Computed values

Compound & Symmetry & System & lab value & Theory & Remark & Result \\
\hline
IrRu$_3$Pt$_2$Ni$_2$Si$_8$ & No. 8 & - & - & r²SCAN & - & density ρ 9.739 g/cc; average nearest-neighbour interatomic distance 2.391 Å; unit cell dimension a 11.71 Å; unit cell dimension b 6.966 Å; lattice parameter c 5.962 Å; lattice angle β of the conventional cell 120.6 degrees \\
Ti$_2$Au$_2$C & No. 166 & (10-11)-oriented surface, thickness t = 5.2 Å & - & GGA-PBEsol & - & surface energy 1.77 J/m^2 \\
Cd$_5$Hg$_7$S$_{12}$ & No. 6 & - & - & HSEsol & - & calculated electronic band gap 0.97 eV \\
Ba$_3$RuN$_3$ & No. 176 & (0001)-oriented surface, thickness t = 8.2 Å & - & LDA & - & density of states within about 0.2 eV of the Fermi energy 1.086 states/eV per atom \\
Tl$_2$Cu$_2$HfSe$_4$ & No. 12 & - & - & GGA-PBEsol & - & lowest zone-centre optic mode frequency (negative when imaginary) 33.75 cm-1 \\
Nb$_3$N & No. 62 & Ti$_\text{Nb}$ center (14-fold site), sublattice concentration 1/24 & - & HSEsol & - & density of states within about 0.4 eV of the Fermi energy 0.373 states/eV per atom \\
InSb-IV & No. 63 & P$_\text{Sb}$ center (6-fold site), sublattice concentration 1/12 & - & HSE & - & substitutional energy 0.35 eV \\
Gd$_2$Zr$_2$O$_7$ pyrochlore & - & F$_\text{O}$ center (next to 2 Zr), sublattice concentration 1/28 & - & GGA-PBEsol & - & cell spin magnetic moment 55 Bohr magnetons; maximum atom-resolved spin moment 6.851 Bohr magnetons \\
AlSCl & No. 156 & free-standing 2D crystal, 2-layer slab & - & r²SCAN & doubtful & electron affinity χ 5.57 eV \\
InMnF$_3$ & No. 40 & (100)-oriented surface, thickness t = 4.1 Å & - & r²SCAN & not the ground state & magnetic moment 1.00 μB per atom \\
anatase TiO$_2$ & - & (110)-oriented surface, thickness t = 4.0 Å & TiO2 (anatase, I41/amd): ionisation energy = 7.3 eV (valence band maximum relative to vacuum) & LDA & - & ionisation energy 6.26 eV \\
InGaAlP$_3$ & No. 6 & Si$_\text{Ga}$ center (site 1 of 2), sublattice concentration 1/4 & - & vdW-DF-C09 & doubtful: it includes the strain energy of another functional's geometry & substitutional energy 1.24 eV \\
Sr2AlGeAs & P-1 & Si substituting for Ge, 1 in 6 & - & r²SCAN & - & substitutional energy 0.47 eV \\
HfZrS$_2$Se$_2$ & No. 156 & - & - & r2SCAN+D3(BJ) & - & calculated width of the largest electronic gap close to E$_F$ 0.921 eV; calculated occupied-unoccupied gap 0.921 eV \\
Hf7C2N5 & I4/mmm & - & - & GGA-PBEsol & - & bulk modulus B$_0$ 273 GPa \\
RuInPb & No. 74 & - & - & GAM & - & V/N 24.2 Å³ per atom \\
CaPb2O2Cl2 & - & Sn substituting for Pb in a sheet, 1 in 10 & - & GGA-PBEsol & doubtful & electron affinity χ 3.17 eV \\
Hf2SiAsTe2 & P-4m2 & - & - & GGA-PBEsol & - & density of states within about 0.2 eV of the Fermi energy 0.227 states/eV per atom \\
MgHgTe$_2$ & No. 31 & (100)-oriented surface, thickness t = 11.5 Å & - & LDA & - & calculated smallest direct gap 1.186 eV \\
Na$_3$NbS$_2$Se$_2$ & No. 42 & Bi$_\text{Se}$ center, sublattice concentration 1/8 & - & mBEEF & - & cell spin magnetic moment 0.998 Bohr magnetons; maximum atom-resolved spin moment 0.345 Bohr magnetons \\
Sr$_5$BiAs$_2$ & No. 69 & Zn$_\text{As}$ center, sublattice concentration 1/8 & - & SOGGA11 & doubtful: it includes the strain energy of another functional's geometry & substitutional energy 3.35 eV \\
PdNi$_2$Si$_4$ & No. 166 & Ga$_\text{Si}$ center (9-fold site), sublattice concentration 1/16 & - & r2SCAN+SOC & doubtful: it includes the strain energy of another functional's geometry & substitutional energy -0.08 eV \\
Ba$_2$MgB$_2$S$_6$ & No. 12 & (100)-oriented surface, thickness t = 5.0 Å & - & HISS+SOC & - & calculated electronic band gap 3.60 eV \\
La4NiGa3 & Pmm2 & - & - & r²SCAN & - & unit cell dimension a 4.320 Å; unit cell dimension b 4.598 Å; lattice parameter c 10.66 Å \\